formula & space group & functional & result \\
\hline
In$_{4}$Rh$_{5}$Mg & P4/mmm & r²SCAN & plasma frequency ω$_{p}$ 4.37 eV; √⟨v_F²⟩ 7.41 ×10⁵ m/s; ρ$_{0}$ × λ 22.1 ×10⁻¹⁶ Ω m²; minimum plasma frequency 3.84 eV; plasma frequency along the direction where it is highest 4.61 eV; ρ × λ (best axis) 19.8 ×10⁻¹⁶ Ω m² \\
VCaBr$_{4}$ & C2/m & r2SCAN+U+rVV10 & electron effective mass 3.40 m_e \\